DFT results

compound & case & theory & remark & result \\
\hline
bare Ru(0001) & C atom (in C3NiO3; bonded to O and Ni) of the adsorbed product of the step Ni(CO)4 → Ni(CO)3* + CO*, coverage 0.99 per nm² & r2SCAN+rVV10 & the product may have lower forms & bond length C-O 1.14 Å; bond length C-Ni 1.75 Å; height above the adsorbate-free surface's top heavy atom 3.1 Å \\
bare α-Al2O3(0001) & Si atom (bonded to 3 H and N, and to O of the surface) of intact adsorbed trisilylamine, coverage 0.73 per nm² & r2SCAN on r2SCAN+rVV10 geometries & at best metastable, as a reacted form is lower & Bader charge of Si (ground state) 2.82 e; Bader charge of Si (with the core hole, counting its charge) 2.21 e; adsorbate's gain of Bader electrons with the core hole (which overstates the charge transfer) 0.30 \\
first transition state in the aqueous cleavage of the Si-O bond of SiF3-OB(OH)3⁻ (a cluster model of borosilicate glass) by water (helped by H3PO4) & 3 further explicit waters, etchant at 1 mol/L, associative path; at this point: Si-O forms & B3LYP-D4/C-PCM & - & Si-O distance (bond to the leaving group) 1.570 Å; magnitude of the imaginary frequency 92 cm-1; Si-O distance (forming bond) 2.534 Å; angle between the forming bond and the bond to the leaving group 83 degrees \\
a-SiO$_{2}$ surface at a coverage of 4.1 OH/nm² & band of the antisymmetric Si-O stretch of O bonded to two Si (one mode per cell) at the reacting site after the step O-H* + SiMe3Cl → O-SiMe2Cl* + CH4, simulation cell of 1.5 nm² & rev-vdW-DF2 & one small patch, and a learned potential made the glass; the product may have lower forms & mean length of the stretching bonds 1.628 Å \\
gaseous AlMe(NiPr2) & name: (diisopropylamido)(methyl)aluminium & ωB97X-D3(BJ) & - & Al-C distance (center to ligand) 1.975 Å; Al-N distance 1.796 Å; C-Al-N angle 117 degrees \\
2L H-MoTe$_{2}$ (parallel, AbA BcB → AbA CaC sliding) & ε$_{xx}$ = ε$_{yy}$ = +1%, atomic planes listed from the bottom, A/B/C for anions and a/b/c for cations & r2SCAN+rVV10 & not checked against measurements & peak interlayer shear stress 432 MPa; 2D elastic constant C11 of one layer 84.5 N/m; 2D elastic constant C12 of one layer 20.0 N/m \\
In$_{2}$O$_{3}$ with an amorphous structure & O atom (bonded to 4 In at 2.09 to 2.29 Å), defect-free quenched configuration #4 & r2SCAN with semicore states & such values missed their lab check; a learned potential made the glass & quadrupole coupling C_Q of ¹⁷O 1.55 MHz \\
1T-SnS$_{2}$-monolayer-supported Ni2 cluster & lowest-energy isomer located, incl. any surface reaction & r2SCAN+rVV10 & this method missed its lab check; an atom lies within the surface; it reacts with the surface, and a lower structure may well be missing & binding energy per atom against isolated adatoms (positive if bound) -0.18 eV; energy per atom relative to the bulk metal 0.66 eV; binding energy per atom against free atoms (positive if bound) 4.19 eV \\